Ag3SnP7 (No. 11), +3% equibiaxial strain in (001), other strain components zero | r²SCAN | ⟨dNN⟩ 2.338 angstrom | minimum first-shell distance around Sn 2.679 angstrom | maximum first-shell bond length around tin 2.920 angstrom
ZrIr3B2 (P6/mmm), on the lattice of ZrCo3B2 | GGA-PBE | ⟨dNN⟩ 2.189 angstrom | Ir-site bond length averaged over the 4 nearest neighbours 2.068 angstrom
TiF2Cl2 (No. 65), +1% equibiaxial strain in (010), other strain components zero | r²SCAN+D3(BJ) | ⟨dNN⟩ 2.066 angstrom | minimum first-shell distance around Ti 1.960 angstrom | maximum first-shell bond length around titanium 1.962 angstrom
MgZnSn2O6 (No. 146), in the CdZnSn2O6 lattice | GGA-PBE | ⟨dNN⟩ 2.072 angstrom | Mg-site bond length averaged over the 6 nearest neighbours 2.222 angstrom